crystal	case	functional	remark	oxygen K-edge XAS onset (0.25 Mb cross-section threshold) [eV]	centroid energy of the O K-edge absorption spectrum between 528 and 548 eV [eV]	energy of the absorption maximum in the single-peaked O K-edge spectrum [eV]
a-InGaZnO₄ (cooling rate 270 K/ps)	O atom (neighbours Ga at 1.87 Å (which has 4 O), Zn at 2.01 Å (4 O), Zn at 2.08 Å (4 O), In at 2.30 Å (6 O)), pristine structure from quench run 5, 1 eV line broadening, absolute energy scale set by the measured peak of ZnO	LAK with a full core hole on r2SCAN geometries	such values missed their lab check; a learned potential made the glass	532.47	538.22	535.2